Compound, Symmetry, System, Theory, Remark, Result
amorphous GeSe2, -, "reaction Ge-Se + NH3 → Ge-NH2 + H-Se of one molecule with one Ge-Se bond, at one 2.4 Å bond picked for a low product, with the attacked Ge bonded to 4 Se, and the leaving Se to 1 Se and 1 Ge at an angle of 108° to the bond", r2SCAN+rVV10, this method missed its lab check on reaction energies; a learned potential made the glass, "net reaction energy E_rxn (reference: molecule in vacuum and empty glass matrix, negative values favorable) 0.00 eV"
"thermal ALD of RuSi on Ru/Si-terminated CsCl-type RuSi(110) from Ru(C6H6)(chd), then SiH3N(CH3)2", -, "doses: 10 Pa for 2 s then 100 Pa for 10 s, with 5 s purges, chd: 1,3-cyclohexadiene", a mean-field microkinetic model on r2SCAN+rVV10//rev-vdW-DF2 (worse than guessing on published processes), "this model missed its lab check; growth from the precursor alone may be false; the model has no sink for the precursor's carbon, so any that stays limits growth; no growth of RuSi, with solid C favoured; that may be false, as this functional puts deposition too far uphill", net growth per cycle (GPC) of Ru at 100 °C 0.00 atoms/nm²; net growth per cycle (GPC) of Si at 100 °C 0.013 atoms/nm²
OsAl, Pm-3m, Rh on Al's site, PBEsol on r2SCAN geometries, not checked against measurements, "Rh impurity formation energy, referenced to bulk Rh and bulk Al 1.91 eV"
"wz-Al0.67Sc0.33N:Zn,Hf with 2.08% Zn and 2.08% Hf as percentages of all cation sites", -, "zero stress, single Al30Sc16HfZnN48 SQS, homogeneous polarization switching via the nonpolar h-BN-like phase", r2SCAN+rVV10, this method missed its lab check; real films switch at far lower fields, "intrinsic Ec from the steepest slope of the path (forward) 11.2 MV/cm; theoretical intrinsic coercivity from the steepest slope of the polarization-reversal path, backward 10.3 MV/cm"
gaseous CoCp(thf), -, name: (cyclopentadienyl)(tetrahydrofuran)cobalt, G0W0@ωB97X-D3(BJ)//ωB97X-D3(BJ), not checked against measurements, "binding energy of occupied level 1, counted from the highest, with levels of like energy grouped 5.5 eV; binding energy of occupied level 2, counted from the highest, with levels of like energy grouped 6.3 eV; binding energy of occupied level 3, counted from the highest, with levels of like energy grouped 6.4 eV; binding energy of occupied level 4, counted from the highest, with levels of like energy grouped 7.1 eV; binding energy of occupied level 5, counted from the highest, with levels of like energy grouped 7.5 eV; binding energy of occupied level 6, counted from the highest, with levels of like energy grouped 7.9 eV"
AlN, -, "Zn(Al)-H(i) pair, charge +1, spin 1/2, about Cs symmetry, nucleus: Al with 4 N at 1.87 to 1.90 Å, 1.9 Å from the atom with the most spin, mean of 2 alike", r2SCAN on HSE06 geometries, the isotropic part lacks core polarization, a_iso(²⁷Al) -19.3 MHz; axial part b of the aluminum-27 hyperfine interaction (A∥ = A_iso + 2b) 0.54 MHz
amorphous SiO2 on amorphous InGaZnO4 (model 2), -, added F atom (bonded to 1 Si at 1.62 Å; 0.3 Å into the amorphous InGaZnO4 from the interface) at an O vacancy with added H and F (charge +2; 0.9 Å into the amorphous InGaZnO4 from the interface) in a stack, HSE06 hybrid DFT, one small model of the interface, "q_F (IAO, ground state) -0.50 e"
amorphous ternary oxide containing gallium and zinc in a mole ratio of 1 to 1, -, "O atom (bonded to 2 Ga and 1 Zn; 3.19 Å from the defect) at interstitial H (charge +1; as a hydroxyl; nearest metals Zn at 2.4 Å, Ga at 2.4 Å, Zn at 2.4 Å, Ga at 2.6 Å and Zn at 3.0 Å)", HSE06 on r2SCAN geometries, such values missed their lab check; a learned potential made the glass, ¹⁷O quadrupolar coupling constant C_Q 4.97 MHz
"B on the Si site of a Si dangling bond with back bonds to two C and one N, near the interface of nitrided SiO2 on (11-20) 4H-SiC", -, "4H-SiC side, 0.7 Å from interface no. 2", HISS, one site in one model; not checked against measurements, passivation reaction energy (negative if exothermic) exchanging atoms with α-rhombohedral B and Si (Fermi level at mid-gap of 4H-SiC) -0.12 eV
cubic Y2O3, "Ia-3, No. 206", "Bi(Y), charge +1, spin 1/2, on the Y site with 6 O at a mean 2.28 Å, about S6 symmetry, nucleus: O with 1 Bi at 2.26 Å and 3 Y at 2.29 to 2.37 Å, 2.26 Å from the atom with the most spin, mean of 6 alike", r2SCAN on HSE06 geometries, this charge is never the stable one; in a test radical the isotropic part was over 25% off the all-electron value, ¹⁷O Fermi contact term -43.1 MHz; uniaxial hyperfine constant b of the oxygen-17 nucleus (A∥ = a + 2b) -19.3 MHz
rhombohedral Sb2Te3, "R-3m, No. 166", "Ar(i), under the most favourable growth conditions for the dopant, Δμ_Ar = 0 eV relative to the elemental phase", r2SCAN+rVV10 with HSE06 band edges, an unsure finite-size correction; a lower state may be missing; not converged with the cell's size; the defect may not keep this charge in a larger cell; not checked against measurements, "defect formation energy ΔHD,q (q = +1, EF = EV) 3.05 eV"
amorphous ternary oxide containing indium and zinc in a mole ratio of 2 to 1, -, "O atom (bonded to 3 In and 1 Zn; 3.81 Å from the defect) at an O vacancy holding one H (charge -1; as H on metal; the missing O was bonded to 3 In; nearest metals In at 1.9 Å, In at 2.0 Å, In at 2.7 Å, Zn at 3.0 Å and Zn at 3.1 Å)", r2SCAN meta-GGA, "not checked against measurements; a learned potential made the glass; it may ionize in a larger cell; metals trap two of the electrons, and in HSE06 such forms are almost never as stable as charge +1; without the cell's charged background, about 0.2 eV higher per unit of positive charge; with the core hole its sign may differ", "initial-state chemical shift of the O 1s binding energy from its mean in the defect-free film -0.32 eV; ΔEB(O 1s, initial state) with respect to the same site in the defect-free cell -0.04 eV"
hexagonal ZnO, "P63mc, No. 186", "manganese on the zinc site at the (10-10) inversion domain boundary (IDB*), net charge 0 e", r2SCAN meta-GGA, -, "Bader charge of Mn at the site nearest the fault plane 1.43 e; d_min(Mn–X) at the site nearest the fault plane, X = any neighboring atom 2.016 angstrom; manganese Bader net charge away from the fault (bulk-like site) 1.43 e; Mn nearest-neighbour distance far from the fault plane 2.032 angstrom; ΔV_rel at a site remote from the fault plane 2.7 Å^3"
[Ru(C2H8N2)2(H2O)2]²⁺(aq), -, "octahedral, singlet, ligand bound by 4 amine N; ligand, in any protonation state: ethylenediamine", ωB97M-V/SMD//B3LYP-D4 with no outer waters, -, highest occupied MO energy -7.728 eV; E_LUMO (possibly a diffuse state) 0.592 eV; Gibbs energy of solvation in a continuum solvent -779.6 kJ mol⁻¹; dipole moment μ about the centre of mass 3.16 D
Mo(110) (clean), -, "band of the umbrella of CH3 bonded to three Mo (one mode per cell) at the reacting site after the step Pt(MeCp)Me3 → Pt(MeCp)Me2* + Me*, lateral cell size 1.1 nm²", DFT (PBEsol), "such values missed their lab check in r2SCAN+rVV10; other bonds also changed, which the equation doesn't show; the product may have lower forms", wave number (harmonic) 1243 1/cm
wurtzite GaN, P63mc, "Li on Ga's site next to interstitial F, charge -2, spin 1/2, about Cs symmetry, nucleus: F with 1 Li at 1.76 Å, part of the defect, 2.18 Å from the atom with the most spin", r2SCAN on HSE06 geometries, in a test radical the isotropic part was over 25% off the all-electron value, ¹⁹F isotropic hyperfine interaction A_iso 300 MHz; anisotropic ¹⁹F hyperfine constant b (A∥ = a + 2b) 177 MHz
clean RuAl(110), -, "ordered monolayer of the alkyne C10H18 (R-C≡CH → RCC* + ½ H2, R = octyl), coverage 5.32 molecules nm⁻², 2 per surface cell", r2SCAN+rVV10 on rev-vdW-DF2 geometries, this kind of calculation missed its lab check; r2SCAN+rVV10's magnetism here may be an artefact; such changes were mostly too negative, overlayer-induced change in work function ΔW -1.36 eV
solid Ga2(C4H7O3)2(Me)4 (C4H7O3 has SMILES COC(=O)C(C)[O-]), -, "molecular crystal, space group P21, 2 formula units per primitive cell", rev-vdW-DF2, -, mean Ga–O bond distance 2.019 angstrom; mean Ga–C bond distance 1.974 angstrom; nearest H–H distance between neighbouring molecules 2.16 angstrom; intermolecular d_min(C···H) 2.77 angstrom; nearest C–C distance between neighbouring molecules 3.40 angstrom; intermolecular d_min(Ga···C) 3.95 angstrom
a single H adatom on monolayer 1T-PtSe2, -, -, DFT (PBEsol), the same calculation in r2SCAN+rVV10 missed its lab check on barriers, adatom migration barrier for hopping in the most favorable direction 0.589 eV
reaction of BCl(NH2)2 with NH3 to form B(NH2)3 and HCl in the gas phase, -, -, CCSD(T)//ωB97X-D3(BJ), -, 298 K reaction enthalpy 15.7 kJ mol⁻¹
AlH(CH3)* dissociation to Al(CH3)* + H* on the (110) face of Al-terminated D0₂₃ (ZrAl3-type) ZrAl3, -, -, harmonic transition-state theory on r2SCAN+rVV10//rev-vdW-DF2, the same calculation in rev-vdW-DF2 missed its lab check on barriers, "log10 of the forward rate constant in s⁻¹ at 200 °C 10.9; log10 of the forward rate constant in s⁻¹ at 300 °C 11.4; log10 of the forward rate constant in s⁻¹ at 400 °C 11.8; lg(k_rev/s⁻¹) at 300 °C, site-normalised, unit coverages 11.0"
alpha-Al2O3, "R-3c, No. 167", "Ta(i), charge +1, spin 1, about S6 symmetry, nucleus: Ta with 6 O at 2.15 Å and 2 Al at 2.30 Å, part of the defect and with the most spin", HSE06 hybrid DFT, "transition-metal guests' couplings missed their lab check; the orbital term is left out, and may be large; the isotropic part lacks core polarization; in a test radical the isotropic part was over 25% off the all-electron value", tantalum-181 axial hyperfine constant (A∥ − a)/2 -16.0 MHz
4H-SiC, -, "Cd(Si), 4H polytype, charge -1, spin 1/2, on the hexagonal site of Si, about C1 symmetry, nucleus: Cd with 4 C at 2.13 to 2.22 Å, part of the defect, 2.22 Å from the atom with the most spin", PBEsol on HSE06 geometries, the isotropic part lacks core polarization, A_iso(¹¹¹Cd) 112 MHz; anisotropic ¹¹¹Cd hyperfine coupling constant b (A∥ = a + 2b) -68.7 MHz
Si3N4 on the polar faces of GaN, -, N atom (bonded to 2 Si at 1.74 to 1.75 Å and 1 Ga at 1.97 Å; 0.0 Å from the defect's centre; 1.3 Å into the amorphous Si3N4 from the interface at the Ga face (0001) of GaN) at an N dangling bond (backed by two Si and one Ga) (charge 0; spin moment 1 μB; 1.3 Å into the amorphous Si3N4 from the interface at the Ga face (0001) of GaN) in a stack, HSE06 ΔSCF, atoms' shifts narrowly missed their lab check; one small model of the interface; the mean of any spin-split line; the carrier is trapped on other atoms nearby; includes this model's interface dipole, N 1s binding energy minus its average over interior sites of the GaN without the defect -0.38 eV
"CH3N(CH3)CHCH2(ads) → N(CH3)2(ads) + CH2CH(ads) on NiSi(010) (Ni–Si termination, axis order b < a < c)", -, -, rev-vdW-DF2, not checked against measurements, ΔrE for separately adsorbed species -0.35 eV
"(110) face of GaP, otherwise bare", -, "reaction AsH3(g) + CH3* → AsH2* + CH4(g) (exchange with a surface group; the molecule's H atom bonds to the surface group's C atom, and the rest of the molecule stays on the surface) at a surface Ga atom, next to one H-capped P atom, supercell area 1.25 nm²", HSE06-D3(BJ)//r2SCAN+rVV10, not checked against measurements, "activation energy Ea measured from the adsorbed state 1.07 eV; transition-state energy relative to the separated reactants 0.08 eV; reverse activation barrier Ea,r with respect to the adsorbed products 1.35 eV"
amorphous ternary oxide containing indium and zinc in a mole ratio of 1 to 5, -, "O atom (bonded to 4 Zn; 3.49 Å from the defect) at interstitial H (charge +1; as a hydroxyl; nearest metals Zn at 2.4 Å, Zn at 2.5 Å, Zn at 2.5 Å, Zn at 2.6 Å and Zn at 2.6 Å)", r2SCAN meta-GGA, "not checked against measurements; a learned potential made the glass; includes a lasting rearrangement of the glass; without the cell's charged background, about 0.2 eV higher per unit of positive charge; with the core hole its sign may differ", "initial-state chemical shift of the O 1s binding energy from its mean in the defect-free film -0.19 eV; ΔEB(O 1s, initial state) with respect to the same site in the defect-free cell 0.16 eV"
a-InGaZnO (In:Ga:Zn = 1:3:2), -, metal atom (of those within 4 Å) whose 1s level changes most at interstitial H (charge +1), LAK ΔSCF on r2SCAN geometries, not checked against measurements; a learned potential made the glass; some sites include a lasting rearrangement of the glass, site-to-site variation (1σ) in the Ga 2p core-level shift across the 15 sites where the atom in question is Ga 0.24 eV; site-to-site variation (1σ) in the In 3d core-level shift across the 5 sites where the atom in question is In 0.21 eV; site-to-site variation (1σ) in the Zn 2p core-level shift across the 15 sites where the atom in question is Zn 0.30 eV
gaseous MnCp(CO)2(NCMe), -, name: (acetonitrile)dicarbonyl(cyclopentadienyl)manganese, binary-encounter-Bethe (BEB) theory on G0W0 levels//ωB97X-D3(BJ), not checked against measurements, electron-impact TICS at 50 eV 27.9 Å²; electron-impact TICS at 70 eV 30.0 Å²; electron-impact TICS at 100 eV 29.9 Å²; electron-impact TICS at 200 eV 24.7 Å²; electron-impact TICS at 500 eV 15.0 Å²; electron-impact TICS at 1000 eV 9.25 Å²
"Si(111)-2×2 with adatoms plus rest atoms, clean", -, "C atom (in C2H5S; bonded to 3 H and C) of reacted EtSH (split into C2H5S (on Si) and H (on Si)), adsorbate coverage of 0.65 per nm²", r2SCAN ΔSCF on r2SCAN+rVV10 geometries, not checked against measurements; the real surface's full reconstruction is left out; other products may be lower, shift in carbon 1s binding energy from that of C bonded to 3 H and C in ethyl mercaptan vapor -1.44 eV; initial-state part of the C 1s shift (relative to C bonded to 3 H and C in gaseous EtSH) 0.15 eV; final-state (screening) part of the C 1s shift (relative to C bonded to 3 H and C in gaseous EtSH) -1.59 eV
the reaction CH3C(O)CHC(CH2)O* → CH2C(O)CHC(CH2)O* + H* on Ir(100), -, -, harmonic transition-state theory on RPBE//rev-vdW-DF2, -, "log10 of the forward rate constant in s⁻¹ at 200 °C 7.2; log10 of the forward rate constant in s⁻¹ at 300 °C 8.2; log10 of the forward rate constant in s⁻¹ at 400 °C 9.0; lg(k_rev/s⁻¹) at 300 °C, site-normalised, unit coverages 4.1"
vapor-phase HBr addition to OsO4 producing OsO3(OH)Br, -, -, ωB97X-D3(BJ), -, q_Hirshfeld(Os) in the first reactant 0.97 e; separation between the H and Br atoms of the second reactant's reacting bond 1.42 angstrom; MBO(H–Br) for the reacting bond in the second reactant 0.99